β-silicon nitride, C–C defect pair (C_{Si}–C_{N}), charge -3, C1 symmetry, local vibrational mode: the highest of 2 found about its light atoms, mainly a stretch of C-C
functional: r²SCAN
remark: further local modes may be missing
harmonic vibrational frequency shift on substituting ¹³C for both ¹²C atoms of the defect: -56.2 cm-1

amorphous phase of LaAlO₃, reaction La-O + H2O → La-OH + H-O of one molecule with one La-O bond, one typical site with d(La–O) = 2.48 Å, CN(attacked La) = 8 O, CN(leaving O) = 4 La, ∠La–O–La = 94°, 98° and 147° to this bond
functional: PBE0-D3(BJ) on r2SCAN+rVV10 geometries
remark: a learned potential made the glass; the attacked bond doesn't fully break
theoretical supercell bandgap at the Γ point in the transition state: 5.92 eV
theoretical supercell band gap at Γ in the product state: 5.85 eV